DFT results

formula & symmetry & case & theory & N(E) within ~0.4 eV of EF [states/eV per atom] \\
\hline
Pd6NiAu2Sn6 & P3m1 & Ga substituting for Sn (site 4 of 6), 1 in 18 & DFT-PBEsol & 0.407 \\